Calculated properties

Crystal, System, Functional, Remark, Result
"InMe3 adsorbed on fluorinated rutile TiO2(110), with 5.2 terminal F and 5.2 bridging F per nm²", 0.87 intact molecules per nm², r2SCAN+rVV10, "partly dissociated, with a bond stretched by over 18%; the gap nearly closes, so it's sensitive to the cell and method; the surface is metastable, as it has a lower form; at best metastable, as a reacted form is lower in r2SCAN+rVV10", shortest bond from adsorbate In to surface F 2.22 Å; largest change in In-C bond length on adsorption 0.567 Å; largest change in C-H bond length on adsorption -0.011 Å
"(3-dimethylaminopropyl)dimethylindium adsorbed on fluorinated bixbyite In2O3(111), with 10.1 F per nm²", 0.56 intact molecules per nm², r2SCAN+rVV10, "partly dissociated, with a bond stretched by over 18%; one of several forms of this termination; a bond of the surface opens", shortest bond from adsorbate In to surface F 2.15 Å; shortest bond from adsorbate C to surface In 2.16 Å; largest change in In-C bond length on adsorption 1.901 Å; largest change in In-N bond length on adsorption 0.297 Å; largest change in C-C bond length on adsorption 0.012 Å